| formula | symmetry | system | method | average distance between the defect Si atom and 4 neighboring O atoms [Å] | average distance between the defect Al atom and 4 neighboring O atoms [Å] | net integrated spin magnetization [Bohr magnetons] |
|---|---|---|---|---|---|---|
| α-quartz GeO2 | P3121 | Al_Ge-Si_Ge, q = -1, point group C1 | r2SCAN | 1.627 | 1.749 | 0 |